Crystal, System, Method, Remark, Electric quadrupole coupling constant C_Q of the O-17 nucleus [MHz]
amorphous InGaZnO4, "O atom (bonded to 1 In, 1 Ga and 2 Zn; 3.35 Å from the defect) at an O vacancy (charge +2; the missing O was bonded to 1 In and 2 Ga; nearest metals In at 2.1 Å, Ga at 2.6 Å, Ga at 2.7 Å, Ga at 2.8 Å and Zn at 3.0 Å)", LAK on r2SCAN geometries, such values missed their lab check; a learned potential made the glass; includes a lasting rearrangement of the glass, -2.85